- low-density amorphous structure of InGaZnO4 at 4.75 grams per cubic centimetre, O atom (bonded to 2 In and 1 Zn; 1.97 Å from the defect) at an O vacancy (charge +2; the missing O was bonded to 3 In and 1 Ga; nearest metals In at 2.0 Å, In at 2.2 Å, Ga at 2.4 Å, In at 2.8 Å and Zn at 3.6 Å): r2SCAN meta-GGA (remark: not checked against measurements; a learned potential made the glass; includes a lasting rearrangement of the glass; without the cell's charged background, about 0.2 eV higher per unit of positive charge; with the core hole its sign may differ) initial-state O 1s binding-energy shift (relative to its element's mean in the defect-free film) 0.04 eV, initial-state O 1s binding-energy shift (relative to the same atom without the defect) 0.38 eV